optB88-vdW predicts that Ba4Sr3MgSi4 (Pm) (remark: doubtful: it includes the strain energy of another functional's geometry) has an E_mix (ref. BaSrSi and BaMgSi, both Pnma) of 14.11 meV/atom.